{"compound": "Ba₄Ge₂N₄Br₂ICl", "space_group": "#1", "method": "DFT (r2SCAN)", "calculated E_gap [eV]": 3.13}